DFT results

1. 2H-aluminium nitride, substitutional Na impurity at the Al site, charge +1, spin 3/2, about C3v symmetry, nucleus: N with 4 Al at 1.88 to 1.90 Å, 5.12 Å from the atom with the most spin, mean of 3 alike: r2SCAN on HSE06 geometries (remark: in a test radical the isotropic part was over 25% off the all-electron value) ¹⁴N isotropic hyperfine coupling constant 0.57 MHz, nitrogen-14 anisotropic hyperfine parameter (A∥ − a)/2 0.51 MHz
2. α-gallium mononitride, substitutional Mn impurity at the Ga site adjacent to a substitutional As impurity at the N site, charge +1, spin 3/2, about Cs symmetry, nucleus: N with 1 Mn at 1.90 Å and 3 Ga at 1.98 Å, 1.9 Å from the atom with the most spin: r2SCAN on HSE06 geometries (remark: in a test radical the isotropic part was over 25% off the all-electron value) ¹⁴N isotropic hyperfine coupling constant -2.61 MHz, nitrogen-14 anisotropic hyperfine parameter (A∥ − a)/2 -2.02 MHz
3. c-boron nitride, substitutional Cu impurity at the B site, charge 0, spin 1, about C2v symmetry, nucleus: N with 3 B at 1.49 to 1.53 Å and 1 Cu at 1.79 Å, 1.79 Å from the atom with the most spin, mean of 2 alike: DD-PBE0 on HSE06 geometries ¹⁴N isotropic hyperfine coupling constant 2.99 MHz, nitrogen-14 anisotropic hyperfine parameter (A∥ − a)/2 3.48 MHz, ¹⁴N nuclear quadrupole coupling constant -1.53 MHz, N↑ − N↓ in the atom's Voronoi cell 0.130 electrons
4. β-trisilicon tetranitride, substitutional Pd impurity at the Si site, charge +1, spin 1/2, about Cs symmetry, nucleus: N with 2 Si at 1.72 to 1.74 Å and 1 Pd at 1.96 Å, 1.96 Å from the atom with the most spin, mean of 2 alike: r2SCAN on HSE06 geometries (remark: in a test radical the isotropic part was over 25% off the all-electron value) ¹⁴N isotropic hyperfine coupling constant 10.2 MHz, nitrogen-14 anisotropic hyperfine parameter (A∥ − a)/2 9.72 MHz
5. HfSiO4 (I41/amd), N on O's site next to Si on Hf's site, charge 0, spin 1/2, about Cs symmetry, nucleus: N with 2 Si at 1.78 to 1.93 Å and 1 Hf at 2.41 Å, part of the defect and with the most spin: DD-PBE0 on HSE06 geometries ¹⁴N isotropic hyperfine coupling constant 33.5 MHz, nitrogen-14 anisotropic hyperfine parameter (A∥ − a)/2 40.7 MHz, ¹⁴N nuclear quadrupole coupling constant 4.88 MHz, N↑ − N↓ in the atom's Voronoi cell 0.898 electrons